{"compound": "GeHf₂", "space_group": "I4/mcm", "system": "beryllium dopant on a germanium site, 25% Be", "method": "r2SCAN+SOC", "density of states within about 0.4 eV of the Fermi level [states/eV per atom]": 0.700}
{"compound": "GaIn₃SSe₃", "system": "neutral selenium-on-sulfur antisite in a sheet, 32-atom cell", "method": "HISS", "remark": "doubtful", "electron affinity [eV]": 4.07}
{"compound": "Co₂NiRu", "space_group": "R3m", "system": "(112̄0) surface plane, 3.8 Å film", "method": "r²SCAN", "magnetic moment [μB per atom]": 1.54}
{"compound": "Ag₃Ga₉Sr", "space_group": "P1̄", "system": "neutral gallium vacancy defect (site 4 of 5), 26-atom cell", "method": "GGA-PBEsol", "remark": "doubtful: a label or description may not fit the structure that was computed", "density of states within about 0.4 eV of the Fermi level [states/eV per atom]": 0.327}
{"compound": "Ca3Ag2Zn", "space_group": "C2/m", "method": "rev-vdW-DF2", "density of states within about 0.4 eV of the Fermi level [states/eV per atom]": 0.696}
{"compound": "Cd₂Hg₂SeTe₃", "space_group": "Pmm2", "system": "bromine dopant on a tellurium site (site 1 of 2), 1 in 12", "method": "vdW-DF3-opt2", "remark": "doubtful: it includes the strain energy of another functional's geometry", "substitution energy [eV]": -0.46}
{"compound": "MoO₃-II", "system": "tellurium dopant on a molybdenum site, 1 in 8", "experiment": "undoped MoO3 (Pnma): optical gap 3.05 eV (approximate)", "method": "LDA", "calculated widest gap near the Fermi level [eV]": 1.312, "calculated gap between filled and empty levels [eV]": 1.312}
{"compound": "NiSi₈Ti₄Zr₃", "space_group": "Pm", "system": "neutral silicon vacancy defect (site 1 of 8), 32-atom cell, from the pure elements", "method": "PET-OMat-S (machine-learned potential)", "formation energy [eV]": 2.46}